Calculated properties

Mg2CdCu3O6 (space group Cm) by MACE-MPA-0 (machine-learned potential) -> bulk modulus 106 GPa
YAl3O6 (space group R3), neutral point defect V_Y, 40-atom supercell by PBEsol -> total spin magnetic moment of the cell 3 μB, largest local magnetic moment (spin contribution) 0.288 μB
LiO4I (space group I41/a), two-dimensional (2D) nanosheet, N = 2 layers by r2SCAN+D4 -> ionisation energy 8.81 eV
AlCl3 (space group C2/m), two-dimensional (2D) nanosheet, 1-layer-thick film by HSE06 -> theoretical min. direct gap 7.012 eV
TaNb2C3 (space group P-3m1), Sb substituting for Nb, 1 in 8 by r²SCAN (remark: doubtful: it includes the strain energy of another functional's geometry) -> ΔE_sub 5.89 eV
zinc-blende CdSe(110) (space group F-43m), slab thickness = 4.4 Å by HSE06@PBE -> theoretical bandgap energy 2.68 eV; vs measured: bulk CdSe (zincblende, F-43m): band gap = 1.7 eV (300 K)
HfTeHF (space group Pmmm) by PET-MAD-S 1.6 (machine-learned potential) -> volume 22.7 Å³ per atom
monoclinic Li2ZrO3 (space group C2/c), (010) surface, 4.5 Å film by SevenNet-0 (machine-learned potential) -> surface energy σ 2.40 J/m²